Simulation summary

* Zr2Rh3Ge (P63/mmc): r²SCAN average volume per atom 16.3 Å³/atom